{"formula": "intermetallic PdAu4Cu3Sn4", "sg": "C2/m, #12", "case": "-2.4% axial strain in the [001] direction", "xc": "r²SCAN", "length of lattice vector a [Å]": 5.844, "unit-cell edge length b [Å]": 13.13, "c [Å]": 5.682, "mass per unit volume [g/cm^3]": 11.90, "average distance from each atom to its closest neighbor [Å]": 2.701, "minimum distance from Cu to its nearest neighbors [Å]": 2.651}